{"compound": "tetragonal europium oxyiodide", "space_group": "P4/nmm", "method": "r2SCAN+rVV10", "Eu magnetic moment [Bohr magnetons]": 6.04, "O magnetic moment [Bohr magnetons]": -0.14, "I magnetic moment [Bohr magnetons]": -0.10}
{"compound": "monoclinic K2UTiSe4", "space_group": "P2/m", "method": "r2SCAN+rVV10", "U magnetic moment [Bohr magnetons]": 2.31, "Ti magnetic moment [Bohr magnetons]": 1.26}
{"compound": "orthorhombic Y2CoRhGa", "space_group": "Imm2", "method": "r²SCAN", "Y magnetic moment [Bohr magnetons]": -0.07, "Co magnetic moment [Bohr magnetons]": 1.28, "Rh magnetic moment [Bohr magnetons]": 0.14}
{"compound": "Li8NpS6", "space_group": "R-3", "method": "r²SCAN", "Np magnetic moment [Bohr magnetons]": 2.93}